Computed values

formula; symmetry; system; theory; remark; result
Zr(HPO3)2; P-3; holes; HSE06 with spin–orbit coupling; -; "Seebeck coefficient S at T = 600 K and doping concentration 1e+18 cm⁻³ 734 μV/K; Seebeck coefficient S at T = 600 K and doping concentration 1e+19 cm⁻³ 536 μV/K; Seebeck coefficient S at T = 600 K and doping concentration 1e+20 cm⁻³ 338 μV/K; Seebeck coefficient S at T = 600 K and doping concentration 1e+21 cm⁻³ 145 μV/K"
AlGaCu2Se4; I-4, #82; -; r²SCAN; without LO-TO splitting; top zone-centre optical mode 348 cm-1
rocksalt SnS; Fm-3m, #225; electrons; r2SCAN with spin–orbit coupling; The undoped crystal's own electrons and holes change the coefficient by 10 μV/K or more up to 10¹⁹ per cm³ at 300 K, up to 10²⁰ at 600 K and up to 10²⁰ at 900 K, and the second set's often at heavier doping and lower temperature too. Those values hang on the gap, and on giving electrons and holes the same relaxation time. r2SCAN usually makes a gap too narrow. HSE06 gives these bands a gap of 0.15 eV; "Seebeck coefficient S at room temperature and doping concentration 1e+18 cm⁻³ -149 μV/K; Seebeck coefficient S at room temperature and doping concentration 1e+19 cm⁻³ -252 μV/K; Seebeck coefficient S at room temperature and doping concentration 1e+20 cm⁻³ -92 μV/K; Seebeck coefficient S at room temperature and doping concentration 1e+21 cm⁻³ -25 μV/K"
Cd2TeSe; I-42d, #122; holes; HSE06 with spin–orbit coupling; -; "Seebeck coefficient S at T = 600 K and doping concentration 1e+18 cm⁻³ 583 μV/K; Seebeck coefficient S at T = 600 K and doping concentration 1e+19 cm⁻³ 387 μV/K; Seebeck coefficient S at T = 600 K and doping concentration 1e+20 cm⁻³ 203 μV/K; Seebeck coefficient S at T = 600 K and doping concentration 1e+21 cm⁻³ 73 μV/K"
LaCsS2; R-3m, #166; holes; HSE06 with spin–orbit coupling; -; "Seebeck coefficient S at T = 600 K and doping concentration 1e+18 cm⁻³ 781 μV/K; Seebeck coefficient S at T = 600 K and doping concentration 1e+19 cm⁻³ 583 μV/K; Seebeck coefficient S at T = 600 K and doping concentration 1e+20 cm⁻³ 387 μV/K; Seebeck coefficient S at T = 600 K and doping concentration 1e+21 cm⁻³ 201 μV/K"
InGeF7; P21, #4; -; r²SCAN; signs depend on the cell's orientation; "piezoelectric strain coefficient d34 0.1 pC/N; piezoelectric strain coefficient d36 2.7 pC/N"
KFeCl3; Pnma; -; r2SCAN+U; -; magnetization M 0.00 μB per atom
Ta2W2O11; C2; -; HSE; -; "electronic dielectric constant 3.47; index of refraction (n) 1.86; birefringence 0.077; R (below E_g) 0.091; α_el 30.8 Å³ per formula unit"
stillwellite-type PrGeBO5; P31, #144; -; r²SCAN; -; "highest phonon frequency ω_max 1118 cm-1; highest longitudinal-optic mode frequency at the Brillouin zone centre 1110 cm-1; average phonon frequency ⟨ω⟩ 471 cm-1; Debye temperature θ_D from the average phonon frequency 903 K; largest gap in the vibrational density of states (VDOS) 15 cm-1; zero-point vibrational energy (ZPVE) 87.5 meV per atom"
X2-Y2SiO5; C2/c; -; r²SCAN; -; "mean vibrational wavenumber of the Y sublattice 191 cm-1; mean vibrational wavenumber of the Si sublattice 595 cm-1; mean vibrational wavenumber of the O sublattice 462 cm-1"
Ba3Te2O9; P63/mmc; -; HSE; -; "electronic dielectric constant 3.45; index of refraction (n) 1.86; birefringence 0.021; R (below E_g) 0.090; α_el 23.1 Å³ per formula unit"
FeMnS2; P-4m2, #115; -; r2SCAN+rVV10; -; "average phonon frequency ⟨ω⟩ 213 cm-1; Debye temperature θ_D from the average phonon frequency 409 K; largest gap in the vibrational density of states (VDOS) 46 cm-1; zero-point vibrational energy (ZPVE) 39.6 meV per atom; specific heat at constant volume at 298 K 0.515 kJ/(kg K)"